Compound; System; Functional; Shortest Sb-S distance [Å]
individual Sb atom on a free-standing 1H-WS2 membrane with a defect cut from its upper face by removing one W and three S atoms bonded to it; where it lands from above; r2SCAN+rVV10; 2.66